Simulation summary

| compound | system | theory | remark | result |
|---|---|---|---|---|
| gaseous W(C2Me2)(CO)5 | name: (2-butyne)pentacarbonyltungsten | binary-encounter-Bethe (BEB) theory on Hartree-Fock orbitals with an ωB97M-V threshold | not checked against measurements | total electron-impact ionization cross section at 8 eV 0.212 Å²; total electron-impact ionization cross section at 10 eV 1.24 Å²; total electron-impact ionization cross section at 12 eV 2.47 Å²; total electron-impact ionization cross section at 15 eV 4.41 Å²; total electron-impact ionization cross section at 20 eV 8.62 Å²; total electron-impact ionization cross section at 30 eV 17.0 Å² |
| gaseous Ge(NMe2) | name: (dimethylamido)germanium | binary-encounter-Bethe (BEB) theory on G0W0 levels//ωB97X-D3(BJ) | not checked against measurements | total electron-impact ionization cross section at 8 eV 0.405 Å²; total electron-impact ionization cross section at 10 eV 1.09 Å²; total electron-impact ionization cross section at 12 eV 2.01 Å²; total electron-impact ionization cross section at 15 eV 3.44 Å²; total electron-impact ionization cross section at 20 eV 6.22 Å²; total electron-impact ionization cross section at 30 eV 9.92 Å² |
| gaseous Mn(CO)3 | name: tricarbonylmanganese | binary-encounter-Bethe (BEB) theory on Hartree-Fock orbitals with an ωB97M-V threshold | not checked against measurements | total electron-impact ionization cross section at 8 eV 0.289 Å²; total electron-impact ionization cross section at 10 eV 0.764 Å² |
| gaseous Zn(NMe2) | name: (dimethylamido)zinc | binary-encounter-Bethe (BEB) theory on Hartree-Fock orbitals with an ωB97M-V threshold | not checked against measurements | total electron-impact ionization cross section at 8 eV 0.0492 Å² |
| gaseous NbS2 | name: niobium disulfide | binary-encounter-Bethe (BEB) theory on Hartree-Fock orbitals with an ωB97M-V threshold | not checked against measurements | total electron-impact ionization cross section at 8 eV 0.00537 Å²; total electron-impact ionization cross section at 10 eV 0.530 Å² |
| gaseous Rh(EtCp)(CO) | name: carbonyl(ethylcyclopentadienyl)rhodium | binary-encounter-Bethe (BEB) theory on G0W0 levels//ωB97X-D3(BJ) | not checked against measurements; a ground state's spin is unsure | total electron-impact ionization cross section at 8 eV 0.345 Å²; total electron-impact ionization cross section at 10 eV 1.43 Å²; total electron-impact ionization cross section at 12 eV 2.97 Å²; total electron-impact ionization cross section at 15 eV 5.88 Å²; total electron-impact ionization cross section at 20 eV 11.7 Å²; total electron-impact ionization cross section at 30 eV 20.1 Å² |
| gaseous Zr(tBu)(OMe)3 | name: (tert-butyl)trimethoxozirconium | binary-encounter-Bethe (BEB) theory on G0W0 levels//ωB97X-D3(BJ) | not checked against measurements | total electron-impact ionization cross section at 8 eV 0.0393 Å²; total electron-impact ionization cross section at 10 eV 0.484 Å²; total electron-impact ionization cross section at 12 eV 1.75 Å²; total electron-impact ionization cross section at 15 eV 4.84 Å²; total electron-impact ionization cross section at 20 eV 12.0 Å²; total electron-impact ionization cross section at 30 eV 22.0 Å² |
| gaseous Ni(C2Me2)(CO)2 | name: (2-butyne)dicarbonylnickel | binary-encounter-Bethe (BEB) theory on G0W0 levels//ωB97X-D3(BJ) | not checked against measurements | total electron-impact ionization cross section at 8 eV 0.00344 Å²; total electron-impact ionization cross section at 10 eV 0.526 Å²; total electron-impact ionization cross section at 12 eV 1.33 Å²; total electron-impact ionization cross section at 15 eV 2.51 Å²; total electron-impact ionization cross section at 20 eV 6.25 Å²; total electron-impact ionization cross section at 30 eV 12.3 Å² |
| gaseous Mo(CO)4(NH3) | name: amminetetracarbonylmolybdenum | binary-encounter-Bethe (BEB) theory on G0W0 levels//ωB97X-D3(BJ) | not checked against measurements | total electron-impact ionization cross section at 8 eV 0.280 Å²; total electron-impact ionization cross section at 10 eV 1.49 Å²; total electron-impact ionization cross section at 12 eV 2.58 Å²; total electron-impact ionization cross section at 15 eV 4.27 Å²; total electron-impact ionization cross section at 20 eV 8.61 Å²; total electron-impact ionization cross section at 30 eV 15.2 Å² |